DFT results

Ba3GaO5 in I4/mcm, (110) surface, ending in Ba over Ba2O2 and, on the other side, ending in 2 O over Ba2Ga2O4
functional: DFT-r2SCAN
averaged surface energy E_surf: 0.76 J m⁻²
half the trace of the mean surface stress tensor (tensile positive): -0.1 N/m

monoclinic V₂Se₉ in C2/c, #15, neutral selenium-site vacancy (v(Se)), 8f (0.06, 0.15, 0.96), under selenium-rich growth conditions
functional: r2SCAN+rVV10
formation energy before relaxation: 1.46 eV
net moment change: 0.0 Bohr magnetons

orthorhombic CuAsSe in Pbcn, #60, neutral selenium-site vacancy (V(Se)), Wyckoff position 8d at (0.17, 0.48, 0.68), in the Se-rich limit
functional: DFT-r2SCAN
formation energy before relaxation: 2.61 eV
net moment change: 0.0 Bohr magnetons

SrHf0.375Sn0.625O3 in I4/mcm, random alloy
functional: DFT-r2SCAN
remark: The cell didn't keep the structure that is given, since the atoms of one kind of site moved 0.32 Å together, so its values are those of a distorted form
E_f: -2.92 eV atom⁻¹

monoclinic Na₃DyCl₆ in P2₁/c, #14, hafnium dopant on a dysprosium site (Hf(Dy))
functional: r2SCAN+rVV10 with HSE06 band edges
remark: further charges may be stable
non-4f unpaired-electron count for net charge +1: 0.00
non-4f unpaired-electron count for net charge 0: 1
non-4f unpaired-electron count for net charge -1: 2

Cs3Re3S4I4 in Fm-3m, Cs and Re on each other's sites, charge: 0
functional: r2SCAN+rVV10
remark: ends as another defect, in which an exchanged atom lies far from the site that it was given
ΔE for site exchange of a nearby atom pair: 10.28 eV

cubic ordered In₁.₅Ga₀.₅O₃ in Ia-3, #206, indium-site vacancy (V(In))
functional: r2SCAN with HSE06 band edges
charge-state transition level (-2/-3) referenced to the VBM: 2.15 eV
charge-state transition level (-2/-3) under the CBM: 0.59 eV

BaZnCl4 in Pbcn, (010) surface, ending in 2 Cl over Zn
functional: r2SCAN+rVV10
surface energy γ: 0.34 J m⁻²

BiNbO4 in P-1, neutral O vacancy, site 2i at 0.49 0.1 0.32, O-rich
functional: DFT-r2SCAN
formation energy before relaxation: 4.53 eV
net moment change: 0.0 Bohr magnetons

tetragonal BaAl₄ in I4/mmm, #139, (112) slab, top layer Al, then BaAl₂
functional: DFT-r2SCAN
outward relaxation of surface Al atoms relative to the slab center: -0.19 Å

Rb2PuCl5 in Pnma, (010) surface, ending in Rb over Cl
functional: r2SCAN+rVV10
site-projected magnetic moment of the outermost Pu atoms: 4.69 Bohr magnetons

triclinic LiGeSe₂ in P-1, #2, phosphorus dopant on a selenium site (P(Se)), 2i site at (0.29, 0.78, 0.4)
functional: r2SCAN with HSE06 band edges
remark: further charges may be stable
number of unpaired electrons in the 0 charge state: 1
number of unpaired electrons in the -1 charge state: 0.00

rhombohedral neodymium gallium borate (NdGa₃(BO₃)₄) in R32, #155, magnesium dopant on a neodymium site (Mg(Nd)), Δμ at the growth limit of lowest defect ΔH_f
functional: r2SCAN with HSE06 band edges
remark: further charges may be stable
formation energy ΔE_f with the Fermi level at the center of the bandgap: -0.18 eV

monoclinic AgIr(SO₄)₂ in C2/m, #12, silver-site vacancy (V(Ag))
functional: r2SCAN with HSE06 band edges
remark: further charges may be stable
number of unpaired electrons in the 0 charge state: 1
number of unpaired electrons in the -1 charge state: 0.00

beta-ferrous sulfate, (100) slab, top layer a half-occupied layer of Fe, then 3 O, from the bulk band edges
functional: DFT-HSE06
ionization energy: 6.38 eV

delafossite LaCuO₂, nitrogen dopant on an oxygen site (N(O)), Δμ at the growth limit of lowest defect ΔH_f
functional: r2SCAN with HSE06 band edges
ΔE_f(q = 0) with the Fermi energy at the VBM: 3.94 eV
ΔE_f(q = -1) with the Fermi energy at the VBM: 5.64 eV